Calculated properties

| Formula | Symmetry | Case | Functional | Remark | Pair interaction energy E_int (negative values indicate attraction) [eV] |
|---|---|---|---|---|---|
| Ga12Al6O2N13As3 | P31m | intermediate pair configuration | DFT-HSE06 | doubtful: it includes the strain energy of another functional's geometry | -2.356 |
| As14Be2Te19 | P1 | pair in the far arrangement | HSE06+D3(BJ) | doubtful: it includes the strain energy of another functional's geometry | -2.491 |